First-principles data

cubic Ta₆PtIn (space group Pm3̄, no. 200) by DFT-r2SCAN => reflectance trough wavelength 420 nm, reflectivity at the dip 53 %
tetragonal Ca₄NTe₂ (space group I4/mmm, no. 139) by r²SCAN+rVV10 => reflectance trough wavelength 640 nm, reflectivity at the dip 8 %
orthorhombic Ag₅F (space group Cmmm, no. 65) by DFT-r2SCAN => reflectance trough wavelength 410 nm, reflectivity at the dip 29 %
Ti5Rh6Zn (space group Immm) by DFT-r2SCAN => reflectance trough wavelength 630 nm, reflectivity at the dip 46 %
rhombohedral Y₈As₃PS₃ (space group R3̄m, no. 166) by DFT-r2SCAN => reflectance trough wavelength 580 nm, reflectivity at the dip 16 %
orthorhombic ScRuH (space group Pmma, no. 51) by DFT-r2SCAN => reflectance trough wavelength 460 nm, reflectivity at the dip 44 %
tetragonal NpIr₂B₂C (space group I4/mmm, no. 139) by DFT-r2SCAN => reflectance trough wavelength 530 nm, reflectivity at the dip 47 %
rhombohedral Sc₄P₃ (space group R3̄m, no. 166) by DFT-r2SCAN => reflectance trough wavelength 610 nm, reflectivity at the dip 26 %
trigonal Sc₃Cu₂Au (space group P3̄m1, no. 164) by DFT-r2SCAN => reflectance trough wavelength 480 nm, reflectivity at the dip 26 %
orthorhombic Ba₆AgZn₅ (space group Cmmm, no. 65) by DFT-r2SCAN => reflectance trough wavelength 630 nm, reflectivity at the dip 44 %
Ba4Ag3Al (space group Pmm2) by DFT-r2SCAN => reflectance trough wavelength 440 nm, reflectivity at the dip 38 %
Nb2MoIn (space group P4/mmm) by DFT-r2SCAN => reflectance trough wavelength 660 nm, reflectivity at the dip 55 %
CaNi2In5 (space group Immm) by DFT-r2SCAN => reflectance trough wavelength 510 nm, reflectivity at the dip 53 %
Sr2In5Ga3 (space group P-4m2) by DFT-r2SCAN => reflectance trough wavelength 560 nm, reflectivity at the dip 59 %
tetragonal PdAu₂O₄ (space group P4/ncc, no. 130) by DFT-r2SCAN => reflectance trough wavelength 580 nm, reflectivity at the dip 31 %
rhombohedral Ti₄Ni₃Pd (space group R3̄m, no. 166) by DFT-r2SCAN => reflectance trough wavelength 610 nm, reflectivity at the dip 39 %
cubic ZrCo₄Ga (space group F4̄3m, no. 216) by DFT-r2SCAN => reflectance trough wavelength 400 nm, reflectivity at the dip 53 %
tetragonal Hg₂SnGeAs₄ (space group I4̄, no. 82) by r²SCAN+rVV10 => reflectance trough wavelength 540 nm, reflectivity at the dip 37 %
orthorhombic Lu₂Ir₃Si₅ (space group Ibam, no. 72) by DFT-r2SCAN => reflectance trough wavelength 510 nm, reflectivity at the dip 36 %
tetragonal Ti₂CoPd (space group P4/mmm, no. 123) by DFT-r2SCAN => reflectance trough wavelength 610 nm, reflectivity at the dip 38 %
tetragonal Zr₂MoGa (space group P4/mmm, no. 123) by DFT-r2SCAN => reflectance trough wavelength 500 nm, reflectivity at the dip 51 %
orthorhombic SrNi₆Zn₆ (space group Immm, no. 71) by DFT-r2SCAN => reflectance trough wavelength 420 nm, reflectivity at the dip 49 %
ScIrPtGa (space group Pmmm) by DFT-r2SCAN => reflectance trough wavelength 550 nm, reflectivity at the dip 47 %
hexagonal Sc₃PdZn₃Ge₂ (space group P6̄2m, no. 189) by DFT-r2SCAN => reflectance trough wavelength 520 nm, reflectivity at the dip 45 %
trigonal Sc₃Ru₂Ir (space group P3̄m1, no. 164) by DFT-r2SCAN => reflectance trough wavelength 700 nm, reflectivity at the dip 36 %
orthorhombic AgZn₆Ga (space group Amm2, no. 38) by DFT-r2SCAN => reflectance trough wavelength 430 nm, reflectivity at the dip 74 %
rhombohedral La₄Y₃MgTe₈ (space group R3̄m, no. 166) by r²SCAN+rVV10 => reflectance trough wavelength 500 nm, reflectivity at the dip 11 %
tetragonal Ba₂Pt₄Ga₃Al (space group P4̄m2, no. 115) by DFT-r2SCAN => reflectance trough wavelength 400 nm, reflectivity at the dip 38 %
hexagonal YbAuIn (space group P6̄2m, no. 189) by DFT-r2SCAN => reflectance trough wavelength 420 nm, reflectivity at the dip 47 %
ZrAgZn10 (space group Pmmm) by DFT-r2SCAN => reflectance trough wavelength 660 nm, reflectivity at the dip 51 %
tetragonal Sc₅Ir₄Ga (space group P4/mmm, no. 123) by DFT-r2SCAN => reflectance trough wavelength 400 nm, reflectivity at the dip 35 %
rhombohedral Fe₆CoPt (space group R3̄m, no. 166) by DFT-r2SCAN => reflectance trough wavelength 410 nm, reflectivity at the dip 48 %